With r²SCAN, we obtain for KInO2 [R-3m, #166] a density of 5.33 g/cm³, an energy above competing phases of -117 meV/atom and a cohesive energy of 4.05 eV/atom.